Calculated properties

## P42/nmc tetragonal HfO2:(Ta,N), Ta on 12.5% of cation sites, N on 6.25% of anion sites, stress-free, one quasi-random Hf28Ta4O60N4 cell
r2SCAN+rVV10 results
remark: this method missed its lab check; the tetragonal cell is distorted, and is tetragonal only on average
εr^S (static, mean): 31.7
smallest principal component of the clamped static dielectric tensor: 19.1
intermediate principal clamped static permittivity ε^S: 36.8
largest eigenvalue of the static dielectric tensor at fixed strain: 39.3

## monoclinic HfO2, space group P21/c, with Lu on 3.12% and Nb on 3.12% of cation sites, stress-free, one quasi-random Hf30LuNbO64 cell
DFT-HSE06 results
remark: not checked against measurements
computed VBM–CBM gap (counting any defect levels): 4.58 eV

## gas-phase reaction YCp3(AsH3) → YCp3 + AsH3
a collision-limit estimate on ωB97M-V//PBE0-D3(BJ) results
remark: not checked against measurements; at the collision or kT/h limit
log10 of the upper-bound first-order rate constant (s⁻¹) in the high-pressure limit at 200 °C: 13.0

## Lu/Ta co-substituted Pca2₁ HfO2 (Lu on 12.5% of cation sites, Ta on 12.5% of cation sites), stress-free, one quasi-random Hf24Lu4Ta4O64 cell, uniform polarization reversal with oxygen crossing the cation planes, through Pbcm
HSE06 on r2SCAN+rVV10 geometries results
computed VBM–CBM gap (at the transition state): 5.10 eV